{"compound": "Nb4BCP2", "space_group": "No. 164", "method": "SevenNet-0 (machine-learned potential)", "lowest optical phonon at the zone centre (negative if imaginary) [cm⁻¹]": 86.97}